Calculated properties

compound & symmetry & case & method & remark & work function Φ [eV] \\
\hline
(100)-oriented CaCo$_{2}$P$_{2}$ surface & P4/nmm & t$_{film}$ = 3.8 Å & PBEsol+SOC & - & 3.69 \\
PtAg$_{3}$ & - & thin (010)-oriented layer, ~8 Å thick ({110} of the parent cubic lattice), outermost Ag replaced by Cd & HISS & - & 3.82 \\
Ca$_{3}$Ga$_{4}$Si$_{2}$ & - & thin (110)-oriented layer, around 8 Å in thickness, indices relative to the ordered structure's axes & DFT-LDA & - & 4.18 \\
Ti3WRu4 & R-3m & (11-20) surface, 8.6 Å film & r2SCAN meta-GGA & - & 4.60 \\
(001)-oriented LaPtGa$_{2}$ surface & Cmcm & t$_{film}$ = 8.6 Å & GGA-PBEsol & - & 3.94 \\
(100)-oriented Ta$_{4}$Co$_{5}$ surface & I4/mmm & t$_{film}$ = 12.0 Å & GGA-PBEsol & - & 4.10 \\
Zr$_{3}$TaSe$_{8}$ & - & ultrathin sheet & r2SCAN meta-GGA & - & 5.08 \\
(100)-oriented In$_{2}$BP$_{3}$ surface & I$\bar{4}$m2 & t$_{film}$ = 7.5 Å & PBEsol+D3 & - & 4.52 \\
(101)-oriented RuRh$_{4}$Al$_{5}$ surface & P4/mmm & t$_{film}$ = 8.7 Å & r2SCAN meta-GGA & - & 3.89 \\
(110)-oriented MgTiZn$_{2}$ surface & Fm$\bar{3}$m & t$_{film}$ = 8.9 Å & HSE06 hybrid DFT & - & 4.32 \\
Y5Sc4In4 & I4/m & (101) surface, 13.2 Å film & r2SCAN+D3(BJ) & - & 3.15 \\
(100)-oriented La$_{2}$Au$_{2}$Al surface & P4/mbm & t$_{film}$ = 11.8 Å & optB88-vdW & - & 2.18 \\
(10$\bar{1}$0)-oriented Mg$_{2}$Ni$_{3}$As surface & P6$_{3}$/mmc & t$_{film}$ = 12.9 Å & GGA-PBEsol & - & 4.09 \\
(010)-oriented IrBiP surface & P2$_{1}$/c & t$_{film}$ = 9.4 Å & GGA-PBEsol & - & 4.70 \\
TaReSi & P-62m & (10-10) surface, 11.8 Å film & GGA-PBEsol & - & 4.64 \\
(101)-oriented Cr$_{8}$Rh surface & I4/mmm & t$_{film}$ = 8.1 Å & HSE06 hybrid DFT & - & 3.80 \\
(100)-oriented ZrWSi surface & Pnma & t$_{film}$ = 10.4 Å & MGGAC & - & 3.17 \\
Mg3RhPt2In3 & P-62m & (10-10) surface, 13.3 Å film & HSE06 hybrid DFT & - & 4.07 \\
Ti4FeZn & P4/mmm & (110) surface, 10.4 Å film & HISS & - & 4.32 \\
(110)-oriented Y$_{2}$Sc$_{3}$ surface & I4/mmm & t$_{film}$ = 9.5 Å & r2SCAN meta-GGA & - & 2.77 \\
(11$\bar{2}$0)-oriented PtPdNi$_{2}$ surface & R$\bar{3}$m & t$_{film}$ = 4.0 Å & r2SCAN meta-GGA & - & 4.57 \\
(10$\bar{1}$0)-oriented NiZn$_{2}$Al$_{6}$ surface & P$\bar{6}$2m & t$_{film}$ = 17.9 Å & HSE06 hybrid DFT & doubtful & 4.46 \\
(100)-oriented marcasite-type NiSe$_{2}$ surface & - & t$_{film}$ = 7.3 Å & r2SCAN+rVV10 & - & 5.06 \\
(110)-oriented Hf$_{3}$Co$_{2}$Cu surface & P4/mmm & t$_{film}$ = 4.4 Å & GGA-PBEsol & - & 3.92 \\